| formula | space group | case | theory | conduction band minimum below the vacuum level [eV] |
|---|---|---|---|---|
| BiInCs$_2$I$_6$(10$\bar{1}$0) | R$\bar{3}$ | 7.7 Å film | r2SCAN meta-GGA | 3.90 |